Calculated properties

## TaW3 in Fm-3m
r²SCAN results
surface energy of the most stable facet and termination: 3.24 J/m2
work function of the most stable termination of the lowest-energy surface: 4.84 eV

## Hf3Te in I-4
r²SCAN+rVV10 results
surface energy of the most stable facet and termination: 1.04 J/m2
work function of the most stable termination of the lowest-energy surface: 3.98 eV

## GdPtAl2 in Cmcm
r²SCAN results
surface energy of the most stable facet and termination: 1.33 J/m2
work function of the most stable termination of the lowest-energy surface: 2.69 eV

## N4Y3Zr2 in P-3m1
r²SCAN+rVV10 results
surface energy of the most stable facet and termination: 1.32 J/m2
work function of the most stable termination of the lowest-energy surface: 3.62 eV

## MnP-type GeNi
r²SCAN results
surface energy of the most stable facet and termination: 1.24 J/m2

## Ba6O2Sn in C2/m
r²SCAN+rVV10 results
surface energy of the most stable facet and termination: 0.25 J/m2
work function of the most stable termination of the lowest-energy surface: 2.72 eV

## AsGe3Te6 in P21/m
r²SCAN+rVV10 results
surface energy of the most stable facet and termination: 0.24 J/m2
work function of the most stable termination of the lowest-energy surface: 4.74 eV

## Ge2Hf2Zr in P4/mbm
r²SCAN results
surface energy of the most stable facet and termination: 1.69 J/m2
work function of the most stable termination of the lowest-energy surface: 4.00 eV

## SbSeTh in P4/nmm
r²SCAN+rVV10 results
surface energy of the most stable facet and termination: 0.52 J/m2
work function of the most stable termination of the lowest-energy surface: 5.15 eV

## YMgCo2Ni2 in Imm2
r²SCAN+rVV10 results
surface energy of the most stable facet and termination: 1.38 J/m2

## Mg3Rh3Sb in R-3m
r²SCAN results
surface energy of the most stable facet and termination: 0.80 J/m2
work function of the most stable termination of the lowest-energy surface: 4.25 eV

## Mn3Zn11 in Cmmm
r²SCAN results
surface energy of the most stable facet and termination: 1.07 J/m2

## Hf3GaC2 in P63/mmc
r²SCAN results
surface energy of the most stable facet and termination: 1.99 J/m2
work function of the most stable termination of the lowest-energy surface: 4.51 eV

## Nb12Ga3Sb in Pmmm
r²SCAN results
surface energy of the most stable facet and termination: 1.52 J/m2
work function of the most stable termination of the lowest-energy surface: 4.23 eV

## C4Nb3Zr in R-3m
r²SCAN+rVV10 results
surface energy of the most stable facet and termination: 1.90 J/m2
work function of the most stable termination of the lowest-energy surface: 3.55 eV

## Sb2Sc3Te in I4/mmm
r²SCAN results
surface energy of the most stable facet and termination: 0.45 J/m2
work function of the most stable termination of the lowest-energy surface: 3.20 eV

## Cd3In3Y2 in Pmmm
r²SCAN results
surface energy of the most stable facet and termination: 0.80 J/m2
work function of the most stable termination of the lowest-energy surface: 3.68 eV

## Ca2CuGe2 in C2/m
r²SCAN+rVV10 results
surface energy of the most stable facet and termination: 0.82 J/m2
work function of the most stable termination of the lowest-energy surface: 2.82 eV

## AgAsSe in Pnma
r²SCAN results
surface energy of the most stable facet and termination: 0.24 J/m2
work function of the most stable termination of the lowest-energy surface: 4.69 eV

## AlC2Hf2Ta in P63/mmc
r²SCAN results
surface energy of the most stable facet and termination: 1.95 J/m2
work function of the most stable termination of the lowest-energy surface: 3.89 eV

## CuTiF6 in P-1
r²SCAN+rVV10 results
surface energy of the most stable facet and termination: 0.32 J/m2

## Cu2Li2Se4Zr in C2/m
r²SCAN+rVV10 results
surface energy of the most stable facet and termination: 0.26 J/m2

## Al3Fe3Mn2 in Cm
r²SCAN results
surface energy of the most stable facet and termination: 1.87 J/m2
work function of the most stable termination of the lowest-energy surface: 4.45 eV

## Ge3PdY3 in Imm2
r²SCAN results
surface energy of the most stable facet and termination: 0.97 J/m2
work function of the most stable termination of the lowest-energy surface: 3.82 eV

## Mg9Pt2Sr in I41/amd
GGA-PBEsol results
surface energy of the most stable facet and termination: 0.69 J/m2

## HfTc2W in Fm-3m
r²SCAN results
surface energy of the most stable facet and termination: 2.82 J/m2
work function of the most stable termination of the lowest-energy surface: 4.43 eV

## GaSc6Si2 in Immm
r²SCAN results
surface energy of the most stable facet and termination: 1.31 J/m2

## CoPt3Si8 in Pm-3m
r²SCAN results
surface energy of the most stable facet and termination: 0.95 J/m2
work function of the most stable termination of the lowest-energy surface: 4.69 eV

## B2Co2Pu in I4/mmm
r²SCAN results
surface energy of the most stable facet and termination: 1.08 J/m2

## CPZr3 in Cmcm
r²SCAN results
surface energy of the most stable facet and termination: 1.77 J/m2
work function of the most stable termination of the lowest-energy surface: 3.60 eV

## InLa2O2 in I4/mmm
r²SCAN results
surface energy of the most stable facet and termination: 0.58 J/m2

## GdMg2Ir in Cmcm
r²SCAN+rVV10 results
surface energy of the most stable facet and termination: 0.89 J/m2
work function of the most stable termination of the lowest-energy surface: 3.18 eV